BaLaAuSi$_3$ (space group Amm2, orthorhombic) by PET-MAD-S 1.6 (machine-learned potential) => bulk modulus 68 GPa
Pd$_8$In$_2$Se (space group P4/mmm, tetragonal) by r²SCAN => density of states within about 0.4 eV of the Fermi level 0.317 states/eV per atom
VPt$_2$Se$_4$Te$_2$ (space group C2/m, monoclinic) by PBE+D3(BJ) => density of states within about 0.2 eV of the Fermi level 0.549 states/eV per atom, spin polarisation near the Fermi level 59.73 %, largest spin moment on one atom 1.525 μB
KAgI2 (space group P-3m1) by PET-MAD-S 1.6 (machine-learned potential) (remark: without LO-TO splitting) => top optical phonon 136 cm⁻¹